4H-SiC in P63mc, Si on C's site next to interstitial H, on the hexagonal site of C, net spin 0 μB at charge +1 and 1 μB at charge 0, in a metastable form at charge +1 by DD-r2SCAN (remark: one charge is never the lowest (negative U); one vibration describes it poorly; such values missed their lab check) => Huang–Rhys factor in charge state +1, starting from the geometry of charge state 0 12, effective phonon frequency ħΩ for charge state +1 in the +1/0 configuration coordinate diagram 77 meV, effective phonon frequency ħΩ for charge state 0 in the +1/0 configuration coordinate diagram 94 meV, emission FWHM at 0 K for hole capture in charge state 0 0.49 eV
surface reaction SiCl3CH3_ads → SiCl2CH3_ads + Cl_ads on NiSi(010) terminated by both Ni and Si atoms (axis convention b < a < c) by harmonic transition-state theory on optB88-vdW//rev-vdW-DF2 (remark: the same calculation in rev-vdW-DF2 missed its lab check on barriers) => log10 of the forward rate constant in s⁻¹ at 200 °C 2.9, log10 of the forward rate constant in s⁻¹ at 300 °C 4.5, log10 of the forward rate constant in s⁻¹ at 400 °C 5.6, 300 °C reverse rate constant per site at unit coverages, log10(k/s⁻¹) -4.4, log10 of the reactive uptake coefficient per gas-surface collision at T = 300 °C -7.2
polar orthorhombic (Pca21) Hf0.5Zr0.5O2 with Gd on 6.25% of the cation sites, Si on 3.12% of the cation sites and compensating vacancies on 1.56% of the O sites, stress-free, one quasi-random Zr15Hf14Gd2SiO63 cell by GGA-PBEsol (remark: not checked against measurements) => Hill average of the bulk modulus, KH 195 GPa, G_VRH 88 GPa
the gas-phase oxidative addition Ru(CO)3 + SiHCl3 → RuH(SiCl3)(CO)3 by collision theory for hard spheres 5 Å across (remark: not checked against measurements; no saddle was found, and the real rate may be far lower; may be far slower at low pressure) => base-10 logarithm of an upper limit to the limiting high-pressure rate constant k∞ in cm³ molecule⁻¹ s⁻¹ at 100 °C -9.6, base-10 logarithm of an upper limit to the limiting high-pressure rate constant k∞ in cm³ molecule⁻¹ s⁻¹ at 200 °C -9.6, base-10 logarithm of an upper limit to the limiting high-pressure rate constant k∞ in cm³ molecule⁻¹ s⁻¹ at 300 °C -9.5, base-10 logarithm of an upper limit to the limiting high-pressure rate constant k∞ in cm³ molecule⁻¹ s⁻¹ at 400 °C -9.5
CaF2 (111), ligand transfer F* + HBr → Br* + HF, which hands Br to a top Ca atom (originally bonded to 7 F), 1.52 nm² cell by RPBE//r2SCAN+rVV10 (remark: not checked against measurements) => energy of the deepest well located, relative to the separated reactants -0.34 eV, ΔE (most strongly bound state found → separated products) 0.33 eV
Ga-site-doped GaN (P63mc, [Hf]/([Hf]+[Ga]) = 2.78%, N_Hf = 1.2×10²¹ cm⁻³), periodic array of neutral dopants, at the undoped r2SCAN lattice, no spin-orbit coupling by LAK on r2SCAN geometries (remark: not checked against measurements) => electron–dopant scattering potential (rms matrix element × cell volume) for states 0.61 Å⁻¹ apart and 1.21 eV from the band edge 18 eV Å³
aluminum arsenide in F-43m, H_i at the As-terminated core of the 30° Shockley partial, Burgers vector 1/6⟨112⟩, line along ⟨110⟩, glide plane (111), core structure: glide set, with its core atoms paired along the line, one defect per 16.1 Å of line by r²SCAN => dNN(H) at the dislocation core, q = -1 1.52 Å, net atomic charge of H at the dislocation core from Löwdin population analysis, charge state -1 0.04 e, distance of the lowest-energy site from the dislocation core centre, charge state -1 1.0 Å, excess Voronoi volume, in the undecorated dislocation core, of the lowest-energy site for defect charge -1 2.9 %
near-interface V_O, SiO2 on the polar faces of GaN, 1.2 Å into the amorphous SiO2 from interface 1, the Ga face, (0001), of GaN against SiO2 by HSE (remark: one site in one model; shallow levels aren't counted) => charge state with minimum formation energy at the GaN VBM 2 e, stable charge state for the Fermi level at the GaN conduction band minimum 0.00 e